Calculated properties

r2SCAN+rVV10 run on monoclinic C6H18Si2Te (C2/c, no. 15) finished: energy above the ground-state hull = 28 meV/atom, cohesive energy = 3.95 eV/atom, mass per unit volume = 1.57 g/cm3, spin-orbit-corrected formation energy per atom = -0.227 eV/atom
r2SCAN shifted to the HSE06 gap run on BaCuBS3 (C2/m) finished: calculated absorption onset energy minus bandgap = 0.04 eV, direct absorption edge (α = 10 μm⁻¹) = 2.42 eV, optical absorption coefficient for vertical transitions at a wavelength of 589 nm = 0.00 per μm, limiting efficiency of a 0.5-micrometre-thick solar cell based on the direct absorption spectrum = 19.6 %
r2SCAN run on orthorhombic-I ZrO2 (Pbca, no. 61) finished: bulk modulus B = 225 GPa; vs experimental value: bulk modulus = 220 GPa (orthorhombic-I, powder, isothermal, high-pressure phase, extrapolated to zero pressure, K' assumed 5, diamond anvil cell XRD)
r2SCAN run on cubic ordered Hf0.5Ti0.5W2 (F-43m, no. 216) finished: average Bader volume of Hf = 14.3 Å3, average Bader volume of Ti = 11.1 Å3, average Bader volume of W = 20.2 Å3
r2SCAN run on monoclinic indium plutonium sulfide In3PuS6 (P21/m, no. 11) finished: In 5s electron count per atom (filled states) = 0.9, occupied In 5s band center relative to the valence band maximum = -6.66 eV, In 5p electron count per atom (filled states) = 1.5, Pu 6d electron count per atom (filled states) = 2.0, Pu 5f electron count per atom (filled states) = 5.3, occupied Pu 5f band center relative to the valence band maximum = -0.83 eV
r2SCAN run on tetragonal MgHf2MnIr2Al2 (P-4m2, no. 115) finished: average Bader volume of Mg = 5.4 Å3, average Bader volume of Hf = 13.8 Å3, average Bader volume of Mn = 13.7 Å3, average Bader volume of Ir = 31.5 Å3, average Bader volume of Al = 9.5 Å3
r2SCAN run on monoclinic Ga6Al5 intermetallic (C2/m, no. 12) finished: maximum ρλ over the transport axes = 11.8 ×10⁻¹⁶ Ω m²
r2SCAN run on monoclinic Ba2MgPt2In3 intermetallic (Cm, no. 8) finished: ħω_p (intraband, unscreened) = 3.20 eV, smallest principal value of unscreened ħω_p = 2.70 eV, position of the lowest plasmon resonance = 10.69 eV, plasmonic figure of merit −ε′/ε″ at 633 nm = 0.09, solar absorptance of an opaque sample = 44 %, daylight transmittance of a 10 nm film = 32 %
r2SCAN run on trigonal Sr2RhGa6 intermetallic (P-3m1, no. 164) finished: average Bader volume of Sr = 18.3 Å3, average Bader volume of Rh = 23.1 Å3, average Bader volume of Ga = 20.5 Å3
r2SCAN run on orthorhombic V5Ru6Ir intermetallic (Immm, no. 71) finished: maximum ρλ over the transport axes = 25.5 ×10⁻¹⁶ Ω m²
r2SCAN run on monoclinic NiSnSbO6 (C2/c, no. 15), Sn-119 Moessbauer spectrometry finished: Sn isomer shift relative to CaSnO3 or SnO2 = 0.20 mm/s, Sn quadrupole splitting = -0.77 mm/s, Vzz(Sn) = 8.50 ×10²¹ V/m², electric field gradient asymmetry η at the tin nucleus = 0.77
r2SCAN run on rhombohedral Y3Ni2Rh7 intermetallic (R-3m, no. 166) finished: Y 4d electron count per atom (filled states) = 2.0, DOS-weighted average of E − EF over occupied Y 4d states = -2.50 eV, Ni 3d electron count per atom (filled states) = 8.8, DOS-weighted average of E − EF over occupied Ni 3d states = -1.74 eV, Rh 4d electron count per atom (filled states) = 8.3, DOS-weighted average of E − EF over occupied Rh 4d states = -2.66 eV
r2SCAN run on tetragonal Pd5CuAg2 intermetallic (I4/mmm, no. 139) finished: plasma frequency ωp = 5.59 eV, square root of the mean-square Fermi velocity = 5.05 ×10⁵ m/s, ρ0λ product = 9.32 ×10⁻¹⁶ Ω m², lowest free-carrier plasma energy = 5.39 eV, largest principal plasma frequency = 5.97 eV, resistivity–mean free path product along the best axis = 8.15 ×10⁻¹⁶ Ω m²
r2SCAN run on orthorhombic LaY2PdPt2Sn3 (Amm2, no. 38) finished: enthalpy of formation = -1.10 eV/atom
r2SCAN + spin-orbit coupling run on tetragonal SiO2 (I4/mmm, no. 139) finished: VB spin splitting = 0.00 meV, valence-band spin-splitting constant = 0.00 eV Å, energy separation of the spin-split conduction bands = 0.00 meV, spin-splitting parameter α of the conduction band = 0.00 eV Å
r2SCAN run on CuIn (P6/mmm) finished: Cu 3d electron count per atom (filled states) = 9.7, DOS-weighted average of E − EF over occupied Cu 3d states = -3.56 eV, In 5s electron count per atom (filled states) = 1.3, DOS-weighted average of E − EF over occupied In 5s states = -5.77 eV, In 5p electron count per atom (filled states) = 2.3, DOS-weighted average of E − EF over occupied In 5p states = -3.44 eV
r2SCAN run on HoCuGe (P63/mmc) finished: mean Bader charge on holmium atoms = 1.64 e, mean Bader charge on copper atoms = -0.47 e, mean Bader charge on germanium atoms = -1.17 e
r2SCAN+rVV10 run on C16H13NO3S (P-1) finished: energy above the ground-state hull = 230 meV/atom, cohesive energy = 5.15 eV/atom, mass per unit volume = 1.52 g/cm3
r2SCAN run on orthorhombic LaPtAg2 intermetallic (Cmcm, no. 63) finished: imaginary part of the interband dielectric function at 3 eV = 11, imaginary part of the interband dielectric function at 5 eV = 6.4
r2SCAN run on monoclinic hafnium palladium phosphide Hf3Pd4P4 (Pm, no. 6) finished: plasma frequency ωp = 1.08 eV, square root of the mean-square Fermi velocity = 2.80 ×10⁵ m/s, ρ0λ product = 132 ×10⁻¹⁶ Ω m², lowest free-carrier plasma energy = 0.87 eV, largest principal plasma frequency = 1.24 eV, resistivity–mean free path product along the best axis = 101 ×10⁻¹⁶ Ω m²
r2SCAN run on W7Co6 (R-3m) finished: plasma frequency ωp = 2.45 eV, square root of the mean-square Fermi velocity = 1.83 ×10⁵ m/s, ρ0λ product = 16.7 ×10⁻¹⁶ Ω m², lowest free-carrier plasma energy = 1.98 eV, largest principal plasma frequency = 2.66 eV, resistivity–mean free path product along the best axis = 14.2 ×10⁻¹⁶ Ω m²
r2SCAN run on cubic yttrium palladium gold oxide YPd4Au3O12 (Im-3, no. 204) finished: Y 4d electron count per atom (filled states) = 1.0, DOS-weighted average of E − EF over occupied Y 4d states = -4.45 eV, Pd 4d electron count per atom (filled states) = 8.2, DOS-weighted average of E − EF over occupied Pd 4d states = -3.81 eV, Au 5d electron count per atom (filled states) = 8.8, DOS-weighted average of E − EF over occupied Au 5d states = -4.77 eV
r2SCAN run on Mn2TeSe2 (Immm) finished: imaginary part of the interband dielectric function at 0.5 eV = 35, imaginary part of the interband dielectric function at 0.75 eV = 26, imaginary part of the interband dielectric function at 1 eV = 21, imaginary part of the interband dielectric function at 1.25 eV = 18, imaginary part of the interband dielectric function at 1.5 eV = 11, imaginary part of the interband dielectric function at 2 eV = 12
r2SCAN+rVV10 run on C7H19IN2 (P21) finished: enthalpy of formation = -0.23 eV/atom